Computed values

FeNi5B4 (space group C2/m) | DFT (PBEsol) (remark: doubtful: the cell and its end members may not have kept one structure) | ΔH_mix relative to Fe3B2 (Immm) and Ni3B2 (Immm) 53.73 meV atom⁻¹